Simulation summary

Zr5TaRu8Ga2 (P2/m) | r2SCAN meta-GGA | volumetric mass density: 10.19 g/cm^3 | mean nearest-neighbor separation: 2.706 Å | unit-cell parameter a: 7.798 Å | b lattice parameter: 4.499 Å | lattice parameter c: 7.809 Å | lattice angle β of the conventional cell: 109.4 deg